First-principles data

We ran r2SCAN+rVV10//rev-vdW-DF2 on the loss of one H atom from adsorbed (CH3)2NNH2 to the Mo(110) surface, leaving CH3N(CH2)NH2* and H*, at a CO precoverage of 10.7 per nm² (surface cell area 1.12 nm²) (remark: the same calculation in rev-vdW-DF2 missed its lab check on clean surfaces' barriers; the barrier may be too high, as the path starts above the reactants' lowest state; further bonds break past the saddle) and found that its forward barrier E_a,fwd, referenced to the adsorbed reactant is 1.36 eV and its ΔE_a,app (covered − clean), with gas-phase reference states is 1.26 eV.